Computed values

Task: estimate the DFT-r2SCAN result for Hf$_{3}$AlB$_{8}$ (P6/mmm).
Answer: bulk modulus 234 GPa

Q: What does r2SCAN+rVV10 give for ScTe2 (C2/m)?
A: The plasma frequency is 1.30 eV, the rms Fermi velocity is 3.55 ×10⁵ m/s, the resistivity times mean free path is 110 ×10⁻¹⁶ Ω m², the lowest plasma frequency is 0.75 eV, the highest plasma frequency is 1.55 eV and the resistivity times mean free path along best axis is 82.8 ×10⁻¹⁶ Ω m².